Computed values

Task: estimate the LAK with a full core hole on r2SCAN geometries result for an O atom (neighbours Zn at 1.84 Å (which has 3 O), Ga at 1.89 Å (5 O), Zn at 1.92 Å (4 O)) in a-InGaZnO4 obtained at a quenching rate of 270 K ps⁻¹ (sample 2, generated by quenching, no defect introduced, smeared by 1 eV, energy axis anchored to the peak position measured for ZnO) (remark: such values missed their lab check; a learned potential made the glass).
Answer: O K-edge absorption threshold (taken at a cross-section of 0.25 Mb) 531.54 eV, O K-edge XAS centroid (528–548 eV) 539.15 eV, O K-edge NEXAFS peak position (1st of 4) 534.1 eV, position of the 2nd of 4 oxygen K-edge absorption peaks 539.3 eV, O K-edge XAS peak energy E_peak (3rd of 4) 543.1 eV and X-ray absorption peak energy Ep (O K edge, 4th of 4 peaks) 545.1 eV